Simulation summary

## α-quartz SiO₂(0001) with a geminal silanol surface concentration of 9.7 × 10¹⁴ cm⁻², Ti atom (bonded to 4 F, and to 2 O of the surface) of intact adsorbed TiF4, at a coverage of 0.70/nm²
r²SCAN ΔSCF on r²SCAN+rVV10 geometries results
remark: not checked against measurements; less sure for a transition metal in a compound
initial-state part of the Ti 2p3/2 shift (relative to Ti bonded to 4 F in gaseous TiF4): -0.71 eV